Calculated properties

Mn3 O6 W1 in R-3, #148 | r²SCAN (remark: with a line 89% as strong at 164 cm⁻¹) | strongest infrared line 548 cm⁻¹
Co1 Nb1 O4 in C2/m, #12 | r2SCAN+U | strongest infrared line 516 cm⁻¹ | strength of the strongest infrared line 2025 km/mol per formula unit | strength per volume of all the infrared lines 95.22 km/mol per Å³ | share of the strongest infrared line in the strength of all 30 % | highest vibration at Γ, without the longitudinal shift 932 cm⁻¹
cubic perovskite AgMgF₃ | r2SCAN+rVV10 (remark: with a line 97% as strong at 266 cm⁻¹) | strongest infrared line 560 cm⁻¹
CaNiSi₂O₆ clinopyroxene | r2SCAN+U (remark: with a line 90% as strong at 951 cm⁻¹) | strongest infrared line 873 cm⁻¹